Computed values

According to scalar-relativistic MP2, a single gas-phase pair of neutral Sc and Sr atoms (unrestricted formalism, lowest electronic state obtained) (remark: unlike r2SCAN's) has a 2M_S at R = 0.7 Å of 1, a 2M_S at R = 0.8 Å of 1 and a 2M_S at R = 1.8 Å of 1.

At the scalar-relativistic LDA level, a single gas-phase pair of neutral He and Ni atoms (unrestricted formalism, lowest electronic state obtained) (remark: unlike r2SCAN's) shows a 2M_S at R = 1.5 Å of 0.00 and a 2M_S at R = 1.6 Å of 0.00.

According to scalar-relativistic r2SCAN, a single gas-phase pair of neutral Ba and Pb atoms (unrestricted formalism, lowest electronic state obtained) has a 2M_S at R = 1.1 Å of 0.00, a 2M_S at R = 1.2 Å of 0.00, a 2M_S at R = 1.3 Å of 0.00, a 2M_S at R = 1.4 Å of 0.00, a 2M_S at R = 1.5 Å of 0.00 and a 2M_S at R = 1.6 Å of 0.00.

According to scalar-relativistic LDA, a single gas-phase pair of neutral Si and Ge atoms (unrestricted formalism, lowest electronic state obtained) (remark: unlike r2SCAN's) has a 2M_S at R = 1.8 Å of 0.00.

According to scalar-relativistic MP2, a single gas-phase pair of neutral Mg and Co atoms (unrestricted formalism, lowest electronic state obtained) (remark: unlike r2SCAN's) has a 2M_S at R = 1.6 Å of 3 and a 2M_S at R = 1.8 Å of 1.

At the scalar-relativistic r2SCAN level, a single gas-phase pair of neutral Br and Xe atoms (unrestricted formalism, lowest electronic state obtained) shows a 2M_S at R = 2.2 Å of 1, a 2M_S at R = 2.4 Å of 1, a 2M_S at R = 2.6 Å of 1, a 2M_S at R = 2.8 Å of 1 and a 2M_S at R = 3 Å of 1.

At the scalar-relativistic ωB97M-V level, a single gas-phase pair of neutral Tc and Tl atoms (unrestricted formalism, lowest electronic state obtained) (remark: unlike r2SCAN's) shows a 2M_S at R = 0.5 Å of 0.00, a 2M_S at R = 1.1 Å of 0.00 and a 2M_S at R = 1.5 Å of 0.00.

According to scalar-relativistic MP2, a single gas-phase pair of neutral S and Y atoms (unrestricted formalism, lowest electronic state obtained) (remark: unlike r2SCAN's) has a 2M_S at R = 1.3 Å of 1.

At the scalar-relativistic r2SCAN level, a single gas-phase pair of neutral Ca and Tl atoms (unrestricted formalism, lowest electronic state obtained) shows a 2M_S at R = 2.2 Å of 3, a 2M_S at R = 2.4 Å of 3 and a 2M_S at R = 2.6 Å of 3.

At the scalar-relativistic r2SCAN level, a single gas-phase pair of neutral B and Tl atoms (unrestricted formalism, lowest electronic state obtained) shows a 2M_S at R = 1.8 Å of 2 and a 2M_S at R = 2 Å of 2.

According to scalar-relativistic LDA, a single gas-phase pair of neutral Co and Os atoms (unrestricted formalism, lowest electronic state obtained) (remark: unlike r2SCAN's) has a 2M_S at R = 1 Å of 1 and a 2M_S at R = 1.5 Å of 1.

According to scalar-relativistic r2SCAN, a single gas-phase pair of neutral F and Ta atoms (unrestricted formalism, lowest electronic state obtained) has a 2M_S at R = 0.2 Å of 0.00, a 2M_S at R = 0.25 Å of 0.00, a 2M_S at R = 0.3 Å of 0.00, a 2M_S at R = 0.35 Å of 0.00, a 2M_S at R = 0.4 Å of 0.00 and a 2M_S at R = 0.45 Å of 0.00.

At the scalar-relativistic CCSD(T) level, a single gas-phase pair of neutral Al and P atoms (unrestricted formalism, lowest electronic state obtained) (remark: unlike r2SCAN's) shows a 2M_S at R = 0.125 Å of 2 and a 2M_S at R = 0.4 Å of 2.

At the scalar-relativistic r2SCAN level, a single gas-phase pair of neutral C and Tl atoms (unrestricted formalism, lowest electronic state obtained) shows a 2M_S at R = 0.5 Å of 1, a 2M_S at R = 0.6 Å of 1, a 2M_S at R = 0.7 Å of 1, a 2M_S at R = 0.8 Å of 1, a 2M_S at R = 0.9 Å of 1 and a 2M_S at R = 1 Å of 1.

According to scalar-relativistic Hartree-Fock, a single gas-phase pair of neutral O and Mn atoms (unrestricted formalism, lowest electronic state obtained) (remark: unlike r2SCAN's) has a 2M_S at R = 0.8 Å of 3, a 2M_S at R = 0.9 Å of 3, a 2M_S at R = 1 Å of 3 and a 2M_S at R = 1.1 Å of 5.

At the scalar-relativistic CCSD(T) level, an isolated pair of neutral Rb and Pb atoms (lowest electronic state found, spin-unrestricted) (remark: unlike r2SCAN's) shows a 2M_S at R = 0.6 Å of 3.

At the scalar-relativistic CCSD(T) level, an isolated pair of neutral Ag and Ta atoms (lowest electronic state found, spin-unrestricted) (remark: unlike r2SCAN's) shows a 2M_S at R = 0.7 Å of 4.

According to scalar-relativistic MP2, a single gas-phase pair of neutral Mg and Ir atoms (unrestricted formalism, lowest electronic state obtained) (remark: unlike r2SCAN's) has a 2M_S at R = 2 Å of 3.

According to scalar-relativistic CCSD(T), a single gas-phase pair of neutral Sr and Pd atoms (unrestricted formalism, lowest electronic state obtained) (remark: unlike r2SCAN's) has a 2M_S at R = 0.45 Å of 2 and a 2M_S at R = 0.6 Å of 0.00.

At the scalar-relativistic LDA level, an isolated pair of neutral B and Co atoms (lowest electronic state found, spin-unrestricted) (remark: unlike r2SCAN's) shows a 2M_S at R = 1.4 Å of 0.00.

At the scalar-relativistic PBE0 level, a single gas-phase pair of neutral Xe and Pb atoms (unrestricted formalism, lowest electronic state obtained) (remark: unlike r2SCAN's) shows a 2M_S at R = 0.6 Å of 2 and a 2M_S at R = 0.7 Å of 2.

According to scalar-relativistic LDA, a single gas-phase pair of neutral In and Cs atoms (unrestricted formalism, lowest electronic state obtained) (remark: unlike r2SCAN's) has a 2M_S at R = 0.6 Å of 2.

According to scalar-relativistic r2SCAN, a single gas-phase pair of neutral Cr and Sr atoms (unrestricted formalism, lowest electronic state obtained) (remark: spin-contaminated, so the true ground state's may differ) has a 2M_S at R = 2.2 Å of 4.

At the scalar-relativistic MP2 level, a single gas-phase pair of neutral V and Nb atoms (unrestricted formalism, lowest electronic state obtained) (remark: unlike r2SCAN's) shows a 2M_S at R = 1.5 Å of 0.00 and a 2M_S at R = 1.6 Å of 0.00.

At the scalar-relativistic r2SCAN level, an isolated pair of neutral Si and Lu atoms (lowest electronic state found, spin-unrestricted) shows a 2M_S at R = 0.6 Å of 3, a 2M_S at R = 0.7 Å of 3, a 2M_S at R = 0.8 Å of 3, a 2M_S at R = 0.9 Å of 3, a 2M_S at R = 1 Å of 1 and a 2M_S at R = 1.1 Å of 1.

At the scalar-relativistic r2SCAN level, an isolated pair of neutral Al and Fe atoms (lowest electronic state found, spin-unrestricted) shows a 2M_S at R = 1 Å of 1, a 2M_S at R = 1.1 Å of 1, a 2M_S at R = 1.2 Å of 3, a 2M_S at R = 1.3 Å of 3, a 2M_S at R = 1.4 Å of 3 and a 2M_S at R = 1.5 Å of 3.

At the scalar-relativistic Hartree-Fock level, a single gas-phase pair of neutral Sr and Bi atoms (unrestricted formalism, lowest electronic state obtained) (remark: unlike r2SCAN's) shows a 2M_S at R = 0.4 Å of 5 and a 2M_S at R = 0.45 Å of 7.

According to scalar-relativistic PBE0, a single gas-phase pair of neutral Se and Hf atoms (unrestricted formalism, lowest electronic state obtained) (remark: unlike r2SCAN's) has a 2M_S at R = 0.9 Å of 0.00 and a 2M_S at R = 1.4 Å of 0.00.

At the scalar-relativistic r2SCAN level, a single gas-phase pair of neutral Ne and S atoms (unrestricted formalism, lowest electronic state obtained) shows a 2M_S at R = 2.6 Å of 2 and a 2M_S at R = 2.8 Å of 2.

At the scalar-relativistic r2SCAN level, a single gas-phase pair of neutral Sc and Br atoms (unrestricted formalism, lowest electronic state obtained) shows a 2M_S at R = 0.6 Å of 0.00, a 2M_S at R = 0.7 Å of 0.00, a 2M_S at R = 0.8 Å of 0.00, a 2M_S at R = 0.9 Å of 0.00, a 2M_S at R = 1 Å of 4 and a 2M_S at R = 1.1 Å of 4.

According to scalar-relativistic Hartree-Fock, an isolated pair of neutral Ag and W atoms (lowest electronic state found, spin-unrestricted) (remark: unlike r2SCAN's) has a 2M_S at R = 0.4 Å of 3, a 2M_S at R = 0.7 Å of 5, a 2M_S at R = 0.8 Å of 5, a 2M_S at R = 0.9 Å of 5, a 2M_S at R = 1 Å of 5 and a 2M_S at R = 1.1 Å of 5.

At the scalar-relativistic r2SCAN level, a single gas-phase pair of neutral La and Hf atoms (unrestricted formalism, lowest electronic state obtained) shows a 2M_S at R = 1.1 Å of 1, a 2M_S at R = 1.2 Å of 3, a 2M_S at R = 1.3 Å of 3, a 2M_S at R = 1.4 Å of 3, a 2M_S at R = 1.5 Å of 3 and a 2M_S at R = 1.6 Å of 3.